Computed values

crystal	case	theory	remark	result
amorphous SiO$_{2}$ surface bearing 4.1 OH groups per nm²	reaction O-H* + GaCl3 → O-GaCl2* + HCl, 1.45 nm² supercell, gas pressure 10 Pa	transition-state theory on HSE06-D3(BJ)//r2SCAN+rVV10	r2SCAN+rVV10 missed its lab check on sticking probabilities; one patch of a glass that a learned potential made; the reference surface relaxed to a lower form; the slab has a lower form	log10 of the reverse rate constant in s⁻¹ (250 °C) 12.2; log10 of the reaction probability per collision (250 °C) -0.5
clean Ru(0001)	reaction HfCp(NMe2)3 → C11H22HfN3* + H* (by C-H scission; HfCp(NMe2)3 = (cyclopentadienyl)tris(dimethylamido)hafnium) at a full inhibitor layer of 3-hexyne (bound by hexyne → C6H9* + ½ H2; 3.2 per nm²), 1.57 nm² supercell, gas pressure 10 Pa	transition-state theory on rev-vdW-DF2//r2SCAN+rVV10	not checked against measurements; a product has no bond to the surface, and might desorb; with estimated vibrations	log10 of the reverse rate constant in s⁻¹ (250 °C) 5.8
hydrogen-terminated 4H-SiC(0001) surface with one H bonded to each topmost Si	reaction Si-H* + MoOCl4 → Si-Cl* + MoHOCl3, 0.98 nm² supercell, gas pressure 10 Pa	transition-state theory on r2SCAN+rVV10	this method missed its lab check on sticking probabilities; on the hexagonally stacked one of this polytype's two terraces; with estimated vibrations	log10 of the reverse rate constant in s⁻¹ (250 °C) -8.6; log10 of the reaction probability per collision (250 °C) -19.2
amorphous HfO$_{2}$ surface bearing 6.7 OH groups per nm²	reaction O-H* + Ru(tmm)(CO)3 → O-Ru(CO)3(tmm·H)* (Ru(tmm)(CO)3 = tricarbonyl(trimethylenemethane)ruthenium) at a full inhibitor layer of butylphosphonic acid (bound by BuPO3H2 + OH* → PC4H10O3* + H2O; 3.3 per nm²), less one molecule per cell,, 1.19 nm² supercell, gas pressure 10 Pa	transition-state theory on r2SCAN+rVV10	not checked against measurements; a product has no bond to the surface, and might desorb; from a constrained structure, not a true saddle; one patch of a glass that a learned potential made; the true top may be higher; with estimated vibrations	log10 of the reverse rate constant in s⁻¹ (250 °C) 4.7